monoclinic ordered AuGaSe<sub>1.5</sub>S<sub>0.5</sub> (Cm) / rVV10 / ΔE<sub>mix</sub> vs. I-42m AuGaSe<sub>2</sub> and I-42m AuGaS<sub>2</sub> 0.781 meV per atom